First-principles data

Within r2SCAN, CdIn5Al2Sb8 (space group C2) (dopants on nearby sites) is found to have a shortest distance between the two Cd atoms of 4.539 Å.

Within HSE06, Mg7CdGe4O16 (space group P2/m) (widely separated impurity pair) is found to have a shortest distance between the two Cd atoms of 5.886 Å.